DFT results

## rhombohedral V7W6 (R-3m, #166)
SG4 results
theoretical band gap: 0.00 eV

## NiAs-type PtSn
DFT (PBEsol) results
electronic density of states near the Fermi level (within about 0.4 eV): 0.341 states/eV per atom

## orthorhombic Au4Si(0 0 1) slab (C2221, #20), film 11.7 angstroms in thickness
DFT (PBEsol) results
workfunction: 5.03 eV

## YNiF5 (C2/c), (100) surface, 8.1 Å film
hybrid DFT (HSE06) results
remark: not the ground state
total magnetic moment per atom: 0.29 μB per atom

## zinc blende mercury selenide, sodium on the mercury site, 1 out of 16
SOGGA results
theoretical energy of the lowest unoccupied state relative to the highest occupied state: 0.000 eV

## WC-type ruthenium monoboride
hybrid DFT (HSE06) results
electronic density of states near the Fermi level (within about 0.4 eV): 0.204 states/eV per atom

## orthorhombic BeZnMg6S8 (Amm2, #38)
r2SCAN50 results
remark: doubtful: it includes the strain energy of another functional's geometry
ΔH_mix relative to BeMg3S4 (I-42m) and ZnMg3S4 (I-42m): 5.586 meV atom⁻¹

## tetragonal Ti2HfIr2CoGa2 (P-4m2, #115)
DFT (r2SCAN) results
theoretical band gap: 0.00 eV

## K2SCl6 (C2/m), (001) surface, 11.1 Å film
DFT (PBEsol) results
γ_surf: 0.08 J/m²

## tetragonal TiNbCo5Al (P4/mmm, #123), neutral niobium-on-titanium antisite defect, 32-atom supercell, referenced to the pure elements
SOGGA11 results
remark: doubtful: it includes the strain energy of another functional's geometry
energy of formation: 0.87 eV

## Hf7TiC8 (P4/mmm)
PBEsol+DMFT results
maximum long-time d-shell magnetic moment in the paramagnetic phase: 0.044 μB
largest instantaneous d-shell magnetic moment: 1.478 μB

## monoclinic Ga2AlAsP2 (C2, #5)
SevenNet-0 (machine-learned potential) results
highest Γ-point phonon frequency of the simulation cell: 274.4 cm⁻¹

## rhombohedral Zn4In4PO9 (R3m, #160), intermediate pair
r2SCAN+D3(BJ)-ATM results
remark: doubtful: the reference from which the result counts may be unsound
pair interaction energy (negative = attractive): 2.262 eV

## orthorhombic Mg2Cd4SeTe5 (Pmm2, #25), neutral vacancy on the cadmium sublattice (site 3 of 4), 24-atom supercell, referenced to the pure elements
hybrid DFT (HSE06) results
remark: doubtful: it includes the strain energy of another functional's geometry
energy of formation: 3.88 eV

## tetragonal Tl4InBr5(1 0 0) slab (I4/m, #87), film 5.2 angstroms in thickness
hybrid DFT (HSE06) results
valence band maximum below the vacuum level: 5.79 eV

## TiVRu (I4mm), Hf substituting for Ti, 1 in 9
r2SCAN+SOC results
ΔE_sub: 0.48 eV

## hexagonal Ti3Ir3Si2Ge (P-6, #174)
DFT (PBEsol) results
heat of formation: -0.92 eV atom⁻¹

## monoclinic HfZr2Pt2Se10 (C2/m, #12)
PET-MAD-S 1.6+D3(BJ) (machine-learned potential) results
G_VRH: 16.47 GPa
Young's modulus (Voigt–Reuss–Hill average): 42.12 GPa
highest Γ-point phonon frequency of the simulation cell: 245.7 cm⁻¹
ΔH_mix relative to Hf3Pt2Se10 (C2/m) and Zr3Pt2Se10 (C2/m): -1.982 meV atom⁻¹
Poisson's ratio from the Hill-averaged bulk and shear moduli: 0.278

## RuNi4Ga5 (P4/mmm), (110) surface, 4.2 Å film
DFT (PBEsol) results
theoretical band gap: 0.00 eV

## GaAlAsSb (Cm), (010) surface, 10.6 Å film
r2SCAN+D3(BJ) results
γ_surf: 0.60 J/m²

## trigonal Pb6S2Se3Te (P-3m1, #164), neutral vacancy on the sulfur sublattice, supercell size: 36 atoms
hybrid DFT (HSE06) results
mean radial displacement of the defect's first coordination shell (positive outward): -0.041 Å
maximum host-atom displacement: 0.083 Å

## monoclinic InAl3As3Sb(0 1 0) slab (Cm, #8), film 4.2 angstroms in thickness
r2SCAN+D3(BJ) results
electron affinity: 3.62 eV

## monoclinic Fe5C2(0 0 1) slab (C2/c, #15), film 7.3 angstroms in thickness
DFT (PBEsol) results
total magnetic moment per atom: 1.27 μB per atom

## BaNi3Zn2 (P6/mmm), neutral Zn vacancy, 36-atom cell
DFT-LDA results
electronic density of states near the Fermi level (within about 0.4 eV): 0.570 states/eV per atom